Calculated properties

According to r2SCAN+rVV10 with PBEsol's Born charges and ε∞, perovskite BaTiO3:Na,F (1 Na_Ba + 1 F_O per 8 f.u.) (lowest-energy configuration found, zero stress, space group P1, pseudocubic axes a ≤ b ≤ c, single-domain response at 0 K and constant strain) (remark: this method missed its lab check; functionals give different space groups; the cell is polar, so this may be a frozen ferroelectric's response; its force constants are noisier than usual) has a ΔP_a at E = 1 MV/cm (softer polarity) of 20.44 μC/cm² and an energy storage density at 1 MV/cm along the a axis, in the softer sense of 5.16 J/cm³.